{"compound": "amorphous In-Ga-Zn oxide (In:Ga:Zn = 3:2:1)", "system": "In atom (bonded to 4 O at 2.06 to 2.10 Å), defect-free, quenched sample 2", "method": "r2SCAN with semicore states", "remark": "such values missed their lab check, which had only other elements; a learned potential made the glass", "¹¹⁵In C_Q [MHz]": 273}
{"compound": "aqueous cleavage of the Si-Si bond of Si(OSiH3)(SiH3)2-SiH3 (a cluster model of silicon under its native oxide) by water", "system": "in neat water with 3 additional explicit waters, associative route", "method": "PBE0-D3(BJ)/SMD//B3LYP-D4", "remark": "this method missed its lab check", "ΔG(separated reactants → reactant complex) at 25 °C [kJ/mol]": 22.8, "first transition-state Gibbs energy referenced to infinitely separated reactants (silicon–oxygen bond formation and 2 hydrogen transfers, 25 °C) [kJ/mol]": 94.7, "Gibbs energy change from the separated reactants to the first intermediate (adduct) at 25 °C [kJ/mol]": 95.1, "Gibbs free energy of TS2 (Si–Si bond cleavage) relative to the separated reactants at 25 °C [kJ/mol]": 107.4, "second-intermediate free energy referenced to the free reactants (bond broken, entering group bonded to the centre, 25 °C) [kJ/mol]": 100.6, "G_rel of the product complex (25 °C, reference: infinitely separated reactants) [kJ/mol]": -49.8}
{"compound": "MoSi2(10-11) surface reaction CH3N* → CH2N* + H* (hexagonal crystal structure, Si-terminated slab)", "method": "harmonic transition-state theory on optB88-vdW//rev-vdW-DF2", "remark": "the same calculation in rev-vdW-DF2 missed its lab check on barriers", "log10 k_fwd (s⁻¹) at 200 °C": 4.6, "log10 k_fwd (s⁻¹) at 300 °C": 6.1, "log10 k_fwd (s⁻¹) at 400 °C": 7.1, "log10 of the site-normalized backward rate constant in s⁻¹ at unit coverages, 300 °C": 8.2}
{"compound": "a-HfO2 (6.7 OH/nm²)", "system": "H2O adsorbed on a full inhibitor layer of pivalic acid (bound by tBuCOOH + OH* → C5H9O2* + H2O; 3.3 per nm²), 1.19 nm² supercell", "method": "r2SCAN+rVV10", "remark": "this method missed its lab check on layers' densities and losses; one patch of a glass that a learned potential made", "E_ads of the molecule (negative = bound) [eV]": -0.85}
{"compound": "an isolated pair of neutral Cr and Tc atoms", "system": "lowest electronic state found, classical scattering by the repulsive part of the potential, by centre-of-mass energy", "method": "scalar-relativistic LDA", "remark": "not checked against measurements", "σm at 100 eV [Å²]": 3.46, "σm at 300 eV [Å²]": 2.30, "σm at 1000 eV [Å²]": 1.34, "σm at 3000 eV [Å²]": 0.698}
{"compound": "single N-for-O substitution in an amorphous oxide with cation composition In:Ga:Zn = 1:1:4", "system": "EF = E_CBM, chemical potentials from ½N2 and ½O2, O site with bonds of 1.84 Å to Ga, 1.99 and 2.25 Å to Zn and 2.18 Å to In before substitution", "method": "HISS", "remark": "a learned potential made the glass; not checked against measurements, and a related check on crystals missed; one site in one model", "energy of formation for charge state +1 [eV]": 6.75, "energy of formation for charge state -1 [eV]": 3.49}
{"compound": "SiO2/Si(001) stack (structure 3)", "system": "Si atom (bonded to 4 O at 1.61 to 1.62 Å; 5.8 Å into the amorphous SiO2 from the interface) in a stack", "method": "r2SCAN ΔSCF on HSE06 geometries", "remark": "atoms' shifts narrowly missed their lab check; one small model of the interface; the frozen core made Si's shifts 12% too large in test molecules; includes this model's interface dipole", "Si 2p binding energy shift relative to the average inside the Si layer [eV]": 4.26}
{"compound": "rock salt AlN with Mg on 25% of the cation sites and Ti on 25% of the cation sites", "system": "stress-free, one quasi-random Al24Mg12Ti12N48 cell", "method": "HSE06 on r2SCAN+rVV10 geometries", "remark": "not checked against measurements", "valence band edge relative to the wurtzite VBM, with levels aligned at the anions [eV]": 0.13, "conduction band minimum relative to that of the wurtzite phase, anion-aligned [eV]": -0.55}
{"compound": "Rh", "space_group": "Fm-3m", "system": "jump of one solute W atom into a neighboring Rh vacancy, 2.69 Å jump with fractional vector 0, 0.5, 0.5", "method": "r2SCAN", "remark": "not checked against measurements", "activation barrier for the jump [eV]": 2.39}
{"compound": "V_OH defect (one H inside an O vacancy) in amorphous In2O3", "system": "sample size 8 (sites that can act as electron traps), Fermi level at EC", "method": "DD-PBE0", "remark": "a learned potential made the glass; not checked against measurements", "fraction of sites with thermodynamically stable charge state +1 [%]": 100}
{"compound": "Lu4NiGa12", "space_group": "Im-3m", "system": "r2SCAN structure", "method": "PBEsol + Boltzmann transport with a constant mean free path", "remark": "the same calculation in r2SCAN missed its lab check; the mean Hall coefficient's sign depends on the scattering that is assumed", "295 K ordinary Hall coeff. (low field, − for electrons, + for holes) [×10⁻¹⁰ m³/C]": -1.59}
{"compound": "amorphous phase of In-Ga-Zn-O with 1:3:2 cation stoichiometry", "system": "Ga atom (bonded to 4 O; 3.49 Å from the defect) at an O vacancy holding two H (charge +2; as one H on metal and a hydroxyl; the missing O was bonded to 1 In, 1 Ga and 2 Zn; nearest metals Ga at 1.7 Å, Zn at 2.1 Å, Zn at 2.3 Å, In at 2.8 Å and Ga at 3.5 Å)", "method": "r2SCAN", "remark": "not checked against measurements; a learned potential made the glass; without the cell's charged background, about 0.2 eV higher per unit of positive charge; with the core hole its sign may differ", "initial-state chemical shift of the Ga 1s binding energy from its mean in the defect-free film [eV]": 0.33, "initial-state contribution to the Ga 1s binding energy shift, referenced to the same atom with no defect present [eV]": 0.06}
{"compound": "zinc-blende Si0.5Ge0.5", "space_group": "#216", "system": "vacancy–H complex (V_Si–H_i), an ordered alloy, charge 0, Cs symmetry, local vibrational mode: the 3rd highest of 3, a bend or wag of H across its bond to Ge", "method": "r2SCAN", "remark": "a nearby empty level may soften the modes too much", "harm. freq. [cm^-1]": 544, "vibrational wavenumber in the harmonic approximation using a cell with 64 sites and a single k point [cm^-1]": 512}
{"compound": "TaOI2 → TaI2 + O (gas phase)", "method": "PBE0-D3(BJ)//ωB97X-D3(BJ)", "remark": "not checked against measurements; a ground state's spin is unsure", "bond dissociation energy D_0 [eV]": 7.95}
{"compound": "Au at the Pd site of monolayer PdS2 in the pentagonal phase (free-standing)", "method": "HSE06", "remark": "such sites, shapes and spins missed their lab check", "overall spin moment when the charge is +1 [μB]": 0.0, "shortest Au–S bond length, charge state +1 [Å]": 2.37, "Bader charge on Au (q = +1) [e]": 0.43, "overall spin moment when the charge is 0 [μB]": 1, "shortest Au–S bond length, charge state 0 [Å]": 2.42, "Bader charge on Au (q = 0) [e]": 0.36}
{"compound": "SiCl2 adsorbed on the Mo(110) surface precovered with 14.3 × 10^14 Si atoms/cm²", "system": "surface cell area 1.12 nm²", "method": "rev-vdW-DF2", "remark": "the surface itself rearranges; the layer rearranges into a higher form than its reference, and a lower one may exist", "net QTAIM charge on the adsorbate [e]": -0.24, "Δφ on adsorption [eV]": 0.07, "highest-frequency harmonic mode of the adsorbate [cm^-1]": 498}